antiperovskite Fe<sub>3</sub>SnC | r2SCAN | C 2p electron count per atom (filled states): 3.6 | occupied C 2p band center relative to the Fermi level: -5.48 eV
Cu<sub>3</sub>Ga<sub>2</sub>(SeO<sub>3</sub>)<sub>6</sub> [P2<sub>1</sub>/c, no. 14] | r²SCAN shifted to the HSE06 gap | photon energy at which the direct absorption coefficient reaches 1 μm⁻¹: 3.39 eV | theoretical optical absorption onset relative to E<sub>g</sub>: 0.03 eV | photon energy at which the direct absorption coefficient reaches 10 μm⁻¹: 3.44 eV | α<sub>direct</sub> at λ = 589 nm: 0.00 per μm | ideal solar conversion efficiency of a 0.5 micron thick PV cell without phonon-assisted absorption: 1.6 %
RbPuTe2 [P63/mmc] | r²SCAN+rVV10 shifted to the HSE06 gap | ordinary index n<sub>o</sub> at 589 nm (E ⊥ c): 2.96 | refractive index at 589 nm for light polarized along c: 2.38
cesium magnesium hydride (Cs<sub>3</sub>Mg<sub>2</sub>H<sub>7</sub>) [I4/mmm, no. 139] | r2SCAN | principal component of the electric field gradient at the magnesium site: -1.12 ×10²¹ V/m² | EFG asymmetry (Mg): 0.00 | magnitude of the Mg quadrupole coupling constant: 5.39 MHz | highest nuclear quadrupole resonance frequency of magnesium: 1.62 MHz
La<sub>6</sub>PSe<sub>5</sub> [C2/m, no. 12] | r²SCAN+rVV10 | absorptive part of the interband relative permittivity at 3 eV: 3.2 | absorptive part of the interband relative permittivity at 5 eV: 6.9
Fr<sub>2</sub>CuAsBr<sub>6</sub> [Fm-3m, no. 225] | r²SCAN+rVV10 | density of states effective mass for electrons: 0.66 m_e | effective density of states in the conduction band at 300 K: 1.3e+19 cm⁻³ | energy separation to the next conduction band: 2.33 eV | hole mass: 0.41 m_e | hole DOS mass m<sub>dh</sub>: 1.2 m_e | N<sub>V</sub> (300 K): 3.2e+19 cm⁻³
zirconium cobalt iridium silicide (Zr<sub>2</sub>CoIr<sub>3</sub>Si<sub>4</sub>) [P-4m2, no. 115] | r2SCAN | unscreened Drude plasma energy: 3.74 eV | unscreened plasma energy (minimum over polarisation directions): 2.96 eV | lowest plasmon energy: 21.42 eV | total solar absorptance of an opaque surface: 45 % | visible light transmittance of a 10 nm film: 24 % | spectral width of the hyperbolic regime: 0.00 eV
C<sub>13</sub>H<sub>15</sub>BrNO<sub>5</sub>Re [P-1, no. 2] | r²SCAN+rVV10 | m<sub>e</sub>* at 20° from [110]: 8.1 m_e | m<sub>e</sub>* at 15° from [1−10]: 12 m_e | effective electron mass at 21° to the c direction: 36 m_e
potassium cadmium antimonide (KCdSb) [P4/nmm, no. 129] | HSE06 | theoretical direct band gap: 0.37 eV | bandgap calculated with spin–orbit coupling (SOC): 0.15 eV | theoretical minimum vertical band gap in the presence of SOC: 0.15 eV
intermetallic Ca<sub>8</sub>LaPd<sub>6</sub> [R-3, no. 148] | r2SCAN | volume per atom: 26.4 Å^3/atom
quadruple perovskite CeCu₃Mn₄O₁₂ | r²SCAN+U | EFG asymmetry (Mn): 0.00 | magnitude of the Mn quadrupole coupling constant: 7.89 MHz | highest nuclear quadrupole resonance frequency of manganese: 2.37 MHz | principal component of the electric field gradient at the oxygen site: -6.60 ×10²¹ V/m² | EFG asymmetry (O): 0.89 | magnitude of the O quadrupole coupling constant: 4.08 MHz
intermetallic HfCuBi [I4/mmm, no. 139] | r²SCAN+rVV10 | volume per atom: 22.2 Å^3/atom